DFT results

According to SevenNet-l3i5 (machine-learned potential), Cd₂Hg₃Te₅ [I4̄m2, No. 119] has an incompressibility of 34 GPa.

At the DFT (PBEsol) level, Mg2SeTe [I-42d] shows an elastic tensor component C33 of 51.70 GPa, an elastic tensor component C44 of 19.37 GPa, a ν_VRH of 0.357, an isotropic aggregate VP of 4.074 km/s, a polycrystalline shear wave velocity of 1.919 km/s and a Debye temperature from elastic wave velocities of 208.0 K.